{"formula": "InIr7", "sg": "Fm-3m", "xc": "GGA-PBEsol", "G_VRH [GPa]": 184.4, "isotropic Young's modulus in the Voigt–Reuss–Hill (VRH) scheme [GPa]": 467.7, "C11 [GPa]": 515.8, "C12 [GPa]": 247.2, "C44 [GPa]": 227.9, "Poisson's ratio from the Hill-averaged bulk and shear moduli": 0.269}
{"formula": "Rh3IrHf4As4", "sg": "P-43m", "xc": "GGA-PBEsol", "G_VRH [GPa]": 61.76, "isotropic Young's modulus in the Voigt–Reuss–Hill (VRH) scheme [GPa]": 165.4, "C11 [GPa]": 234.7, "C12 [GPa]": 139.8, "C44 [GPa]": 73.70}
{"formula": "TiZn2Te4", "sg": "I-42m", "xc": "PET-OMAD-S (machine-learned potential)", "G_VRH [GPa]": 11.92, "isotropic Young's modulus in the Voigt–Reuss–Hill (VRH) scheme [GPa]": 31.00, "C11 [GPa]": 39.98, "C12 [GPa]": 21.74, "C13 [GPa]": 20.13, "C33 [GPa]": 31.50}
{"formula": "CrV2TiN4", "sg": "Cmmm", "xc": "PET-OMat-S (machine-learned potential)", "G_VRH [GPa]": 123.7, "isotropic Young's modulus in the Voigt–Reuss–Hill (VRH) scheme [GPa]": 320.9, "Poisson's ratio from the Hill-averaged bulk and shear moduli": 0.297, "polycrystalline longitudinal elastic wave velocity vl [km s⁻¹]": 8.456, "transverse sound velocity vt of the polycrystalline aggregate [km s⁻¹]": 4.545, "Debye temperature derived from elastic moduli [K]": 728.1}
{"formula": "SnIn2ZnO6", "sg": "R3", "xc": "MACE-MPA-0 (machine-learned potential)", "G_VRH [GPa]": 53.51, "isotropic Young's modulus in the Voigt–Reuss–Hill (VRH) scheme [GPa]": 142.4, "C11 [GPa]": 248.4, "C12 [GPa]": 126.0, "C13 [GPa]": 85.32, "C33 [GPa]": 191.3}
{"formula": "Pd5LuGe2", "sg": "Immm", "xc": "PET-OMat-S (machine-learned potential)", "G_VRH [GPa]": 37.06, "isotropic Young's modulus in the Voigt–Reuss–Hill (VRH) scheme [GPa]": 101.7, "Poisson's ratio from the Hill-averaged bulk and shear moduli": 0.372, "polycrystalline longitudinal elastic wave velocity vl [km s⁻¹]": 4.210, "transverse sound velocity vt of the polycrystalline aggregate [km s⁻¹]": 1.898, "Debye temperature derived from elastic moduli [K]": 246.9}
{"formula": "Al4NP2Sb", "sg": "Ima2", "xc": "PET-OMAD-S (machine-learned potential)", "G_VRH [GPa]": 37.05, "isotropic Young's modulus in the Voigt–Reuss–Hill (VRH) scheme [GPa]": 96.45, "highest Gamma-point phonon wavenumber of the calculated cell [cm^-1]": 543.2, "relative energy taking the Pm atomic ordering with 46% unlike-species pairs as zero [meV per atom]": 5.613, "Poisson's ratio from the Hill-averaged bulk and shear moduli": 0.301, "Vickers hardness (empirical model) [GPa]": 5.595}
{"formula": "SrZrSb2", "sg": "R-3m", "xc": "PET-OMAD-S (machine-learned potential)", "G_VRH [GPa]": 28.91, "isotropic Young's modulus in the Voigt–Reuss–Hill (VRH) scheme [GPa]": 74.02, "C11 [GPa]": 91.03, "C12 [GPa]": 28.75, "C13 [GPa]": 46.12, "C33 [GPa]": 82.25}
{"formula": "Pd2LaIn", "sg": "R-3m", "xc": "PET-MAD-S 1.6 (machine-learned potential)", "G_VRH [GPa]": 26.92, "isotropic Young's modulus in the Voigt–Reuss–Hill (VRH) scheme [GPa]": 71.60, "C11 [GPa]": 128.5, "C12 [GPa]": 63.07, "C13 [GPa]": 46.17, "C33 [GPa]": 84.89}
{"formula": "Ta8Mo", "sg": "I4/mmm", "xc": "SevenNet-l3i5 (machine-learned potential)", "G_VRH [GPa]": 29.38, "isotropic Young's modulus in the Voigt–Reuss–Hill (VRH) scheme [GPa]": 84.12, "C11 [GPa]": 248.2, "C12 [GPa]": 182.7, "C13 [GPa]": 183.1, "C33 [GPa]": 249.2}
{"formula": "TaCoAg2Al4", "sg": "P4/mmm", "xc": "MACE-MPA-0 (machine-learned potential)", "G_VRH [GPa]": 39.53, "isotropic Young's modulus in the Voigt–Reuss–Hill (VRH) scheme [GPa]": 107.8, "C11 [GPa]": 180.7, "C12 [GPa]": 133.6, "C13 [GPa]": 100.9, "C33 [GPa]": 165.4}
{"formula": "CoFeSr6C8", "sg": "P-1", "xc": "PET-OMat-S (machine-learned potential)", "G_VRH [GPa]": 24.99, "isotropic Young's modulus in the Voigt–Reuss–Hill (VRH) scheme [GPa]": 64.46, "Poisson's ratio from the Hill-averaged bulk and shear moduli": 0.290, "polycrystalline longitudinal elastic wave velocity vl [km s⁻¹]": 4.498, "transverse sound velocity vt of the polycrystalline aggregate [km s⁻¹]": 2.447, "Debye temperature derived from elastic moduli [K]": 308.3}
{"formula": "IrRuSc2", "sg": "Fm-3m", "xc": "MACE-MPA-0 (machine-learned potential)", "G_VRH [GPa]": 81.83, "isotropic Young's modulus in the Voigt–Reuss–Hill (VRH) scheme [GPa]": 210.3, "C11 [GPa]": 302.1, "C12 [GPa]": 93.07, "C44 [GPa]": 69.42, "Poisson's ratio from the Hill-averaged bulk and shear moduli": 0.285}
{"formula": "GaBiCl6", "sg": "R-3", "case": "at the lattice parameters of BiAlCl6", "xc": "GGA-PBEsol", "G_VRH [GPa]": 18.27, "isotropic Young's modulus in the Voigt–Reuss–Hill (VRH) scheme [GPa]": 46.05, "C11 [GPa]": 52.61, "C12 [GPa]": 13.63, "C13 [GPa]": 24.80}
{"formula": "ordered Cd0.75Hg0.25Se0.25S0.75", "sg": "Ima2", "xc": "MACE-MPA-0 (machine-learned potential)", "G_VRH [GPa]": 13.87, "isotropic Young's modulus in the Voigt–Reuss–Hill (VRH) scheme [GPa]": 37.89, "highest Gamma-point phonon wavenumber of the calculated cell [cm^-1]": 270.3, "total energy with respect to the Amm2-ordered phase [meV per atom]": 1.522, "Poisson's ratio from the Hill-averaged bulk and shear moduli": 0.366, "polycrystalline longitudinal elastic wave velocity vl [km s⁻¹]": 3.487}
{"formula": "Sr2GeO2S2", "sg": "C2/m", "case": "on the lattice of Sr2SnO2S2", "xc": "GGA-PBEsol", "G_VRH [GPa]": 23.10, "isotropic Young's modulus in the Voigt–Reuss–Hill (VRH) scheme [GPa]": 59.39, "Poisson's ratio from the Hill-averaged bulk and shear moduli": 0.285, "polycrystalline longitudinal elastic wave velocity vl [km s⁻¹]": 4.298, "transverse sound velocity vt of the polycrystalline aggregate [km s⁻¹]": 2.356}
{"formula": "SnCs3Sb3", "sg": "Cm", "xc": "MACE-MPA-0 (machine-learned potential)", "G_VRH [GPa]": 7.14, "isotropic Young's modulus in the Voigt–Reuss–Hill (VRH) scheme [GPa]": 18.33, "Poisson's ratio from the Hill-averaged bulk and shear moduli": 0.284, "polycrystalline longitudinal elastic wave velocity vl [km s⁻¹]": 2.278, "transverse sound velocity vt of the polycrystalline aggregate [km s⁻¹]": 1.250, "Debye temperature derived from elastic moduli [K]": 115.9}
{"formula": "CrMo6Ta", "sg": "C2/m", "case": "C2/m ordered phase", "xc": "MACE-MPA-0 (machine-learned potential)", "G_VRH [GPa]": 103.7, "isotropic Young's modulus in the Voigt–Reuss–Hill (VRH) scheme [GPa]": 278.5, "highest Gamma-point phonon wavenumber of the calculated cell [cm^-1]": 249.6, "total energy with respect to the Cmmm-ordered phase [meV per atom]": -4.331, "Poisson's ratio from the Hill-averaged bulk and shear moduli": 0.342, "polycrystalline longitudinal elastic wave velocity vl [km s⁻¹]": 6.338}
{"formula": "ZnPb3S4", "sg": "P4/mmm", "xc": "PET-MAD-S 1.6 (machine-learned potential)", "G_VRH [GPa]": 23.43, "isotropic Young's modulus in the Voigt–Reuss–Hill (VRH) scheme [GPa]": 61.13, "C11 [GPa]": 87.96, "C12 [GPa]": 52.28, "C13 [GPa]": 20.86, "C33 [GPa]": 105.6}
{"formula": "Zn6Au2PdTa3", "sg": "Cmmm", "xc": "PET-OMat-S (machine-learned potential)", "G_VRH [GPa]": 48.37, "isotropic Young's modulus in the Voigt–Reuss–Hill (VRH) scheme [GPa]": 129.9, "Poisson's ratio from the Hill-averaged bulk and shear moduli": 0.343, "polycrystalline longitudinal elastic wave velocity vl [km s⁻¹]": 4.029, "transverse sound velocity vt of the polycrystalline aggregate [km s⁻¹]": 1.968, "Debye temperature derived from elastic moduli [K]": 261.7}
{"formula": "Sn3Pb2O8", "sg": "C2/m", "case": "at the lattice parameters of Ca2Sn3O8", "xc": "SevenNet-l3i5 (machine-learned potential)", "G_VRH [GPa]": 24.36, "isotropic Young's modulus in the Voigt–Reuss–Hill (VRH) scheme [GPa]": 69.07, "Poisson's ratio from the Hill-averaged bulk and shear moduli": 0.418, "polycrystalline longitudinal elastic wave velocity vl [km s⁻¹]": 4.651, "transverse sound velocity vt of the polycrystalline aggregate [km s⁻¹]": 1.748, "Debye temperature derived from elastic moduli [K]": 242.7}
{"formula": "Ti5B6", "sg": "Cmmm", "xc": "MACE-MPA-0 (machine-learned potential)", "G_VRH [GPa]": 196.2, "isotropic Young's modulus in the Voigt–Reuss–Hill (VRH) scheme [GPa]": 456.4, "Poisson's ratio from the Hill-averaged bulk and shear moduli": 0.163, "polycrystalline longitudinal elastic wave velocity vl [km s⁻¹]": 10.27, "transverse sound velocity vt of the polycrystalline aggregate [km s⁻¹]": 6.517, "Debye temperature derived from elastic moduli [K]": 992.3}
{"formula": "ordered SnS0.5Se0.5", "sg": "R3m", "xc": "rVV10", "G_VRH [GPa]": 10.75, "isotropic Young's modulus in the Voigt–Reuss–Hill (VRH) scheme [GPa]": 28.89, "C11 [GPa]": 55.73, "C12 [GPa]": 28.54, "C13 [GPa]": 21.41}
{"formula": "MgSr4O5", "sg": "I4/mmm", "xc": "MACE-MPA-0 (machine-learned potential)", "G_VRH [GPa]": 59.19, "isotropic Young's modulus in the Voigt–Reuss–Hill (VRH) scheme [GPa]": 144.0, "C11 [GPa]": 161.7, "C12 [GPa]": 50.45, "C13 [GPa]": 45.08, "C33 [GPa]": 158.5}